| Formula | Space group | System | Functional | Volume [Å³/atom] |
|---|---|---|---|---|
| CdZn3SeTe3 | P3m1 | at 3 GPa | r2SCAN meta-GGA | 27.1 |